Task: estimate the transition-state theory on ωB97M-V//r2SCAN+rVV10 result for the reaction O-H* + AlMe3 → O-AlMe2* + CH4 (AlMe3 = trimethylaluminium) at a full inhibitor layer of aniline (bound by aniline + OH* → C6H6N* + H2O; 4.5 per nm²) on OH-terminated amorphous Al₂O₃ (7.2 OH nm⁻²) (1.11 nm² surface unit cell, gas-phase pressure of 10 Pa) (remark: not checked against measurements; one patch of a glass that a learned potential made; the slab has a lower form; with estimated vibrations).
Answer: Arrhenius activation energy of the reaction from the adsorbed state (250 °C) 0.91 eV, log10 of the rate constant of the reaction from the adsorbed state in s⁻¹ (250 °C) 4.3, log10 of the reverse rate constant in s⁻¹ (250 °C) -3.6 and log10 of the reaction probability per collision (250 °C) -12.1

Task: estimate the PBEsol on r2SCAN+rVV10 geometries result for a vacuum-separated ZrO₂ (001) slab containing 5 cation planes and constructed from the antipolar orthorhombic structure (space group Pbca) (indices defined for lattice constants 10.1, 5.3, 5.1 Å, nothing adsorbed) (remark: not checked against measurements).
Answer: surface energy (mean of both faces) 1.69 J/m², energy relative to the bulk monoclinic (P21/c) phase 598.3 meV per cation, energy of the crystal that it was cut from relative to the bulk monoclinic (P21/c) phase 41.0 meV per cation and magnitude of the difference between its faces' vacuum levels 0.00 eV

Task: estimate the CCSD(T)//ωB97X-D3(BJ) result for the gas-phase dissociative electron attachment e⁻ + Al(OH) → Al⁻ + OH (remark: not checked against measurements).
Answer: thermochemical threshold energy at 0 K 5.19 eV

Task: estimate the optB88-vdW//PBE0-D3(BJ) result for the gas-phase reaction cyclo[C(C(CH2)(CH3))CHCHC(CH3)CHCH] → cyclo[C(C(CH2)2)CHCHC(CH3)CHCH] + H.
Answer: reaction enthalpy at 298 K 357.9 kJ/mol

Q: What does PBEsol ΔSCF on r2SCAN+rVV10 geometries give for an O atom (in C4H11HfO3; bonded to C and Hf; one of 2 alike) of the adsorbed product of the step O-Hf(OEt)3* + H2O → O-Hf(OH)(OEt)2* + EtOH (earlier: Hf(OEt)4 monomer binds at O-H and loses OEt as EtOH) on α-cristobalite SiO2(101) with 4.9 single silanols per nm² (coverage 0.61 per nm²) (remark: not checked against measurements; the product may have lower forms)?
A: The core-level O 1s binding-energy shift (relative to O bonded to C and Hf in gaseous Hf(OEt)4) is 0.46 eV.

Task: estimate the HSE06 + Boltzmann transport with a constant mean free path result for Tl (thallium) in P6₃/mmc (crystal structure from r2SCAN) (remark: the same calculation in r2SCAN missed its lab check).
Answer: ordinary weak-field Hall coefficient at 295 K (negative if electron-like) (field along a) -1.35 ×10⁻¹⁰ m³/C, ordinary weak-field Hall coefficient at 295 K (negative if electron-like) (field along c) -1.75 ×10⁻¹⁰ m³/C and ordinary weak-field Hall coefficient at 295 K (negative if electron-like) (averaged over directions) -1.48 ×10⁻¹⁰ m³/C

Task: estimate the r2SCAN result for the Al-rich antiphase boundary on (1 0 0) with displacement vector 1/2[1 -1 0] in L12 Al3Lu (remark: not checked against measurements).
Answer: antiphase boundary energy (at the chemical potential of elemental Al) 0.401 J/m²

Task: estimate the r2SCAN + Landauer transport result for bcc Mo asymmetric Σ75 (3 4̄ 0)/(2 1̄1 10) GB, 52.2° misorientation, with interstitial O (142 sites prescreened with a machine-learned potential, this one at rank 2 from the most stable, 0.67 solute atoms per square nanometre) (remark: this method missed its lab check on pure metals' clean boundaries).
Answer: specific resistance added to the clean boundary's 0.015 fΩ m², specific resistance 0.959 fΩ m², mean electron reflection probability (incident from the (3 -4 0) grain) 53.4 %, mean electron reflection probability (incident from the (2 -11 10) grain) 52.7 % and Landauer conductance per area 0.5530 ×10¹⁵ S/m²